Simulation summary

When a (0001)-oriented beta-silicon nitride surface (7.3 Å thick film) is calculated with r2SCAN+D4, the ionization energy is 6.02 eV.